First-principles data

Within DFT (PBE), c-Si is found to have a lattice constant a of 5.476 Å, a density of 2.272 g/cm³, a mean distance to the nearest neighbour of 2.371 Å and a mean distance from Si to its 4 nearest neighbours of 2.371 Å. As measured, Si (Fd-3m) has a = 5.43 Å (diamond, 300 K) and a density of 2329 kg/m³, or 2.329 g/cm³ (diamond cubic, 298 K).
CoNiCu2 in Pmm2 was studied in DFT (PBEsol), where its magnetic moment equals 0.49 μB per atom.
Within rev-vdW-DF2, the (110) face of tetragonal TiCuAl2 in P4/mmm, #123 (thickness t = 8.1 Å) is found to have a density of states within about 0.2 eV of the Fermi level of 0.572 states/eV per atom.
Within DFT (PBEsol), monoclinic Ba2GeSe2TeS in Pm, #6 is found to have a formation energy of -1.31 eV per atom.